Simulation summary

DFT-r2SCAN predicts that LaNi₂Ga₂ (I4/mmm, #139) has a formation energy of -0.5 eV/atom.